First-principles data

With isotropic Eliashberg theory in r2SCAN, we obtain for Nb5Mo3 [Im-3m] (spin-orbit: if heavy) a superconducting critical temperature Tc from the isotropic Eliashberg equations of 0.9 K. In the lab, Nb3S4 (P63/m) shows a superconducting temperature of 4 K (single crystal). With isotropic Eliashberg theory in r2SCAN, we obtain for Nb3S4 [P63/m] (spin-orbit: if heavy) a superconducting critical temperature Tc from the isotropic Eliashberg equations of 7.5 K. With isotropic Eliashberg theory in r2SCAN, we obtain for ScCoB4 [Cmmm] (spin-orbit: if heavy) a superconducting critical temperature Tc from the isotropic Eliashberg equations of 0.0 K. Calculations on Ta2V3Ge [Cmcm] with isotropic Eliashberg theory in r2SCAN yield a superconducting critical temperature Tc from the isotropic Eliashberg equations of 6.5 K. With isotropic Eliashberg theory in r2SCAN, we obtain for ScMoC2 [P63/mmc] (spin-orbit: if heavy) a superconducting critical temperature Tc from the isotropic Eliashberg equations of 52.7 K. Calculations on Zr3Al2 [P42/mnm] with isotropic Eliashberg theory in PBEsol yield a superconducting critical temperature Tc from the isotropic Eliashberg equations of 6.7 K. Calculations on ScMgRuH6 [F-43m] (spin-orbit: if heavy) with isotropic Eliashberg theory in r2SCAN yield a superconducting critical temperature Tc from the isotropic Eliashberg equations of 33.4 K. Calculations on Ti2Nb2In [I4/mmm] with isotropic Eliashberg theory in r2SCAN yield a superconducting critical temperature Tc from the isotropic Eliashberg equations of 2.6 K. With isotropic Eliashberg theory in r2SCAN, we obtain for ScW2C3 [P63/mmc] a superconducting critical temperature Tc from the isotropic Eliashberg equations of 6.4 K. Calculations on Mo4TcSiB2 [I4/mcm] (spin-orbit: if heavy) with isotropic Eliashberg theory in r2SCAN yield a superconducting critical temperature Tc from the isotropic Eliashberg equations of 15.3 K. With isotropic Eliashberg theory in PBEsol, we obtain for Tc9Ni [Amm2] a superconducting critical temperature Tc from the isotropic Eliashberg equations of 9.7 K. Calculations on Y2NbRu2 [C2/c] with isotropic Eliashberg theory in r2SCAN yield a superconducting critical temperature Tc from the isotropic Eliashberg equations of 2.5 K. With isotropic Eliashberg theory in r2SCAN, we obtain for Tc7N [R-3] (spin-orbit: if heavy) a superconducting critical temperature Tc from the isotropic Eliashberg equations of 13.0 K. With isotropic Eliashberg theory in r2SCAN, we obtain for antiperovskite Ni3InN (spin-orbit: if heavy) a superconducting critical temperature Tc from the isotropic Eliashberg equations of 0.0 K. Calculations on Ge2Te3 [R-3m] (spin-orbit: if heavy) with Eliashberg theory (on r2SCAN's linear response, with PBEsol's spin-orbit correction) (remark: relaxed again to a c axis 12% longer than its try's) yield a superconducting critical temperature Tc from the isotropic Eliashberg equations of 5.2 K, an anisotropic Eliashberg Tc (r2SCAN, with any spin-orbit correction) of 5.4 K, an electron-phonon coupling strength of 1.03 and an electronic heat capacity coefficient calculated with r2SCAN, after any correction for spin-orbit interaction of 14.58 mJ/(mol K²). With Eliashberg theory (on r2SCAN's linear response, with PBEsol's spin-orbit correction), we obtain for TaNbB4 [P6/mmm] (spin-orbit: if heavy) a superconducting critical temperature Tc from the isotropic Eliashberg equations of 12.3 K, an anisotropic Eliashberg Tc (r2SCAN, with any spin-orbit correction) of 13.0 K, an electron-phonon coupling strength of 0.87, an Allen-Dynes logarithmic average frequency ωln (r2SCAN, any SOC correction included) of 25.6 meV, an electronic heat capacity coefficient calculated with r2SCAN, after any correction for spin-orbit interaction of 8.26 mJ/(mol K²) and a r2SCAN London penetration depth λL in the clean limit, including any SOC correction of 31 nm.